Crystal, Case, Functional, Remark, Result
"InGaZnO4 (amorphous, bare surface)", "surface O atom (bonded to Ga and 2 Zn; 2.6 Å below the adsorbate-free surface's top heavy atom) beside intact adsorbed Ru(EtCp)2, coverage 0.86 per nm²", r2SCAN ΔSCF on r2SCAN+rVV10 geometries, "its lab check passed, but had no case like this; one small patch, and a learned potential made the glass; a bond of the surface opens", "O 1s core-level binding energy (CLBE, from the surface's pre-adsorption vacuum level, aligned to one measured peak) 535.65 eV; O 1s binding energy shift relative to the substrate peak -0.38 eV; initial-state part of BE(O 1s) − BE(substrate O 1s) -0.36 eV; ΔBE_final(O 1s) vs. substrate peak -0.02 eV"
H2O(ads) on Ru(0001) with an initial EtCp coverage of 1.9 per nm², 1.59 nm² cell, rev-vdW-DF2, -, "shortest O-Ru distance (adsorbate O, surface Ru) 2.36 angstrom; O-H bond length of the adsorbed species 0.98 angstrom"
α-cristobalite SiO2(101) slab with single (Q3) silanols at a coverage of 4.9 nm⁻², "surface O atom (bonded to Si, and to Zr of the adsorbate; 0.4 Å below the adsorbate-free surface's top heavy atom) beside the adsorbed product of the step Zr-O-H* + HfCl4 → Zr-O-HfCl3* + HCl (earlier: ZrCl4 binds at O-H and loses Cl as HCl, then H2O replaces the grafted group's Cl with OH, releasing HCl (three times)), coverage 0.61 per nm²", PBEsol ΔSCF on r2SCAN+rVV10 geometries, "its lab check passed, but had no case like this; the product may have lower forms", "O 1s core-level binding energy (CLBE, from the surface's pre-adsorption vacuum level, aligned to one measured peak) 537.30 eV; O 1s binding energy shift relative to the substrate peak -0.64 eV"
amorphous Al2O3 with 7.2×10¹⁴ OH/cm², "reaction O-H* + Ru(tmm)(CO)3 → O-Ru(CO)3(tmm·H)* (Ru(tmm)(CO)3 = tricarbonyl(trimethylenemethane)ruthenium) at a full inhibitor layer of acetic acid (bound by AcOH + OH* → C2H3O2* + H2O; 5.4 per nm²), less one molecule per cell,, 1.11 nm² cell, gas at 10 Pa", transition-state theory on rev-vdW-DF2//r2SCAN+rVV10, not checked against measurements; one patch of a glass that a learned potential made; the reference layer relaxed to a lower form; the slab has a lower form; with estimated vibrations, "log10 of the first-order rate constant for reaction of the adsorbed species, in s⁻¹, at 250 °C -6.1"
the reaction SiI3OH* → SiI2OH* + I* on Si-terminated Mo3Si(110), -, RPBE//rev-vdW-DF2, "the barrier may be too low, as DFT didn't follow the whole path", transition-state energy relative to the adsorbed reactant 0.36 eV; transition-state energy relative to the gas-phase reactant -0.39 eV
amorphous HfO2 with 6.7×10¹⁴ OH/cm², "tetrakis(dimethylamido)hafnium adsorbed on a full inhibitor layer of iodoethane (bound by EtI → C2H5* + I*; 1.7 per nm²), less one molecule per cell,, 1.19 nm² cell", rev-vdW-DF2//r2SCAN+rVV10, not checked against measurements; includes a rearrangement of the surface; one patch of a glass that a learned potential made, "adsorption energy of the intact molecule, negative when bound -1.14 eV"
otherwise H-covered Si(001) with a (2×1) reconstruction, "reaction GeH4(g) → GeH3* + H* (dissociative adsorption) at the two atoms of one dimer (bare Si and bare Si), 2.36 nm² cell", transition-state theory on HSE06-D3(BJ)//r2SCAN+rVV10, r2SCAN+rVV10 missed its lab check on barriers, "log₁₀ of the first-order rate constant for reaction from the adsorbed state, in s⁻¹, at 800 °C 10.8; log₁₀ of the first-order rate constant for reaction from the adsorbed state, in s⁻¹, at 1000 °C 11.0"
a-In–Ga–Zn–O with cation ratio In:Ga:Zn = 5:1:3, "O atom (bonded to 3 In and 1 Zn; 3.41 Å from the defect) at an O vacancy (charge 0; the missing O was bonded to 4 In; nearest metals In at 1.7 Å, In at 1.9 Å, In at 2.1 Å, In at 2.6 Å and Zn at 3.2 Å)", HSE06 on r2SCAN geometries, such values missed their lab check; a learned potential made the glass; it may ionize in a larger cell, oxygen-17 quadrupolar coupling C_Q -2.19 MHz
the reaction Mo(CH2CHCHCH2)3(g) + 3/2 (CH3)2NNH2(g) → Mo(s) + 3/2 CH3NCH2(g) + 21/4 C2H4(g) + 3/2 HCN(g), -, rev-vdW-DF2, "this method missed its lab check, putting depositions too far uphill", "reaction energy without zero-point or thermal corrections 2.83 eV; ΔrG at 200 °C, pi = 1 bar for every gas -2.46 eV; ΔrG at 300 °C, pi = 1 bar for every gas -3.46 eV; ΔrG at 400 °C, pi = 1 bar for every gas -4.44 eV"
SiClF2 adsorbed on Si-terminated ZrSi2(021) (axes c < a < b), -, optB88-vdW//rev-vdW-DF2, the same calculation in rev-vdW-DF2 missed its lab check, "formation energy relative to HF(g), SiH4(g), HCl(g) and H2(g) -4.44 eV"
(110) MgF2 surface, "reaction Mg* + 2 F* + 2 Hacac(g) → Mg vacancy + Mg(acac)2(g) + 2 HF(g) at a top Mg atom (originally bonded to 5 F), 1.58 nm² cell", ωB97M-V//r2SCAN+rVV10, r2SCAN+rVV10 missed its lab check on which materials etch, overall reaction energy per atom removed 4.32 eV
gaseous TiCp2Cl2, name: dichlorobis(cyclopentadienyl)titanium, r2SCAN-D4//ωB97X-D3(BJ), not checked against measurements, vertical ionization potential 8.00 eV; adiabatic IP 7.82 eV; electron affinity (vertical) 1.22 eV; adiabatic electron affinity 1.68 eV; vertical detachment energy of the anion 1.79 eV